Formula	Space group	Method	Result
Sc5Bi2Sb2	Cmce	r²SCAN	NN Sc–Sb separation 2.91 Å; NN Sc–Bi separation 2.95 Å
PbLi₂I₄	C2/m, No. 12	r2SCAN+rVV10	NN Li–I separation 2.81 Å; NN Pb–I separation 3.21 Å
K2PaTe3O12	R-3m	r²SCAN	NN Te–O separation 1.94 Å; NN Pa–O separation 2.16 Å; NN K–O separation 3.05 Å
ZrTi2Co2	I4/mmm	r²SCAN	shortest Co–Co bond length 2.16 Å; NN Ti–Co separation 2.41 Å; NN Zr–Co separation 3.07 Å
Y₂LaP	R-3m, No. 166	r2SCAN+rVV10	NN Y–P separation 2.75 Å; shortest La–La bond length 3.85 Å
IrRh₄Ni	Cmc2₁, No. 36	r²SCAN	NN Ni–Rh separation 2.61 Å; shortest Rh–Rh bond length 2.62 Å; NN Rh–Ir separation 2.64 Å
C₁₃H₁₂Cl₂O₆Zn	P-1, No. 2	r2SCAN+rVV10	NN H–C separation 1.08 Å; NN C–O separation 1.27 Å; NN C–Cl separation 1.78 Å; NN Zn–O separation 1.99 Å
Zn₁₇MgSc	R3m, No. 160	r²SCAN	shortest Zn–Zn bond length 2.49 Å; NN Mg–Zn separation 2.97 Å; NN Sc–Zn separation 3.02 Å
In₂Cu₄TiSc	P4/mmm, No. 123	r²SCAN	NN Cu–In separation 2.68 Å; NN Ti–Cu separation 2.68 Å; NN Sc–Cu separation 2.76 Å
Ra2PuO2(PO4)2	C2/m	r²SCAN	NN P–O separation 1.52 Å; NN Pu–O separation 1.75 Å; NN Ra–O separation 2.73 Å
Cu₃RhCa₂	R-3m, No. 166	r²SCAN	shortest Cu–Cu bond length 2.56 Å; NN Rh–Cu separation 2.67 Å; NN Ca–Rh separation 3.01 Å
Cs2TiBr2F4	I4/mmm	r2SCAN+rVV10	NN Ti–F separation 1.86 Å; NN Ti–Br separation 2.55 Å; NN Cs–F separation 3.37 Å
AlPt₃Ca₃	Cmcm, No. 63	r²SCAN	NN Pt–Al separation 2.52 Å; shortest Pt–Pt bond length 2.69 Å; NN Ca–Pt separation 2.98 Å
Ga₂ZnNiLa	Imm2, No. 44	r²SCAN	NN Ni–Ga separation 2.36 Å; NN Ni–Zn separation 2.46 Å; NN La–Ga separation 3.19 Å
Li2MnTi2S6	C2/m	r²SCAN	NN Ti–S separation 2.43 Å; NN Mn–S separation 2.50 Å; NN Li–S separation 2.58 Å
LaBaTe₂	R-3m, No. 166	r2SCAN+rVV10	NN La–Te separation 3.27 Å; NN Ba–Te separation 3.45 Å